Computed values

Compound & Space group & System & Functional & Result \\
\hline
potassium copper nickel chloride K$_{2}$CuNiCl$_{6}$ & P2$_{1}$/c & - & r2SCAN+rVV10 & formation energy with respect to competing phases 24 meV/atom \\
NiAuSnBi intermetallic & P2$_{1}$/m & - & DFT (r2SCAN) & B$_{0}$ 95 GPa \\
BaCo$_{2}$Al$_{9}$ intermetallic & P6/mmm & - & DFT (r2SCAN) & magnetization M 0.0 μ_B/atom \\
lithium molybdenum oxide LiMoO$_{2}$ & F$\bar{4}$3m & - & HSEsol & formation enthalpy -2.0 eV atom⁻¹ \\
cesium yttrium mercury sulfide CsYHgS$_{3}$ & Cmcm & - & r2SCAN+rVV10 & magnetization M 0.0 μ_B/atom \\
Au$_{2}$BaSiS$_{4}$ & I$\bar{4}$2m & - & hybrid DFT (HSE06) & cell volume per atom 23 Å3/atom \\
rubidium indium tin bromide RbInSn$_{2}$Br$_{6}$ & Pmc2$_{1}$ & - & hybrid DFT (HSE06) & computed band gap 2.0 eV \\
Co7Pt & P-3m1 & - & DFT (r2SCAN) & crystallographic density D$_{x}$ 11.08 g/cm^3; formation energy with respect to competing phases 43 meV/atom; cohesive energy 4.86 eV atom⁻¹; N(E$_{F}$) 0.74 per eV per atom \\
Zn$_{3}$V$_{4}$P$_{6}$O$_{24}$ & P$\bar{1}$ & - & r2SCAN+U & magnetization M 0.0 μ_B/atom \\
silver bismuth selenide AgBiSe$_{2}$ & P$\bar{3}$m1 & temperature: 300, doping: 20 & scattering in proportion to the density of states in r2SCAN with spin-orbit coupling & Seebeck coefficient at 300 K and an electron concentration of 10²⁰ cm⁻³ with a scattering rate proportional to the density of states -28 uV/K; p-type Seebeck coefficient S (10²⁰ cm⁻³, 300 K, DOS-proportional scattering) 197 uV/K \\
CoReO₄I & R3m & - & DFT (r2SCAN) & computed band gap 1.4 eV \\
lithium manganese vanadium chloride Li$_{2}$Mn$_{3}$V$_{2}$Cl$_{12}$ & P312 & - & DFT-PBE & cell volume per atom 21 Å3/atom \\